Formula & Symmetry & System & measured & Functional & Remark & Result \\
\hline
Au$_3$CuSn$_4$ & P$\bar{3}$m1 & Bi dopant on a Sn site (site 1 of 4), 1 in every 24 substituted & - & r2SCAN & - & electronic density of states near the Fermi level (within about 0.4 eV) 0.344 states/eV per atom \\
ordered Si$_{0.5}$Ge$_{0.5}$ (010) & Cm & 5.9 Å slab, dangling bonds saturated with H & Si0.5Ge0.5 (alloy, amorphous): optical gap 1.45 eV (film, hydrogenated a-Si,Ge:H, about 50 at.% Ge, glow discharge, Tauc plot) & r2SCAN & - & computed band gap 1.66 eV \\
Mg$_2$HfZr$_3$N$_6$ & C2/m & - & - & r2SCAN & - & shortest interatomic distance 2.229 Å \\
Ti$_2$GaC (11$\bar{2}$0) & R$\bar{3}$m & thickness t = 9.1 Å & - & LDA & - & E$_{vac}$ − E$_F$ 3.61 eV \\
W$_3$Mo$_2$S$_6$Se$_4$ & Cm & - & - & rVV10 & - & orientationally averaged effective hole mass (harmonic average) 0.806 mₑ \\
K$_3$SiF$_7$ & P4/mbm & - & - & r2SCAN & - & computed maximum gap around the Fermi energy 7.149 eV; computed gap between the highest occupied and lowest unoccupied levels 7.149 eV \\
Li$_2$HgBr$_4$ & I$\bar{4}$ & - & - & LDA & - & volume per atom 26.2 Å^3/atom \\
Zn7S4Se3 & R3 & P substituting for Se, 1 in 6 & - & AM05 & doubtful: it includes the strain energy of another functional's geometry & substitution energy 2.09 eV \\
Y$_2$Rh$_3$GaGe$_4$ & P$\bar{4}$m2 & In dopant on a Ga site, 1 in every 4 substituted & - & r2SCAN & - & electronic density of states near the Fermi level (within about 0.4 eV) 0.434 states/eV per atom \\
MgZnO2 & C222 & - & Mg0.5Zn0.5O (alloy): band gap 4.5 eV (film, metastable solid solution) & HSE06 & - & computed maximum gap around the Fermi energy 3.720 eV; computed gap between the highest occupied and lowest unoccupied levels 3.720 eV \\
TaNi$_7$As$_2$ (100) & I4/mmm & thickness t = 5.5 Å & - & PBEsol & - & E$_{vac}$ − E$_F$ 4.64 eV \\
Hf$_2$Ni$_2$GaBi & I$\bar{4}$2d & - & - & r2SCAN & - & formation energy from the elements -0.54 eV/atom \\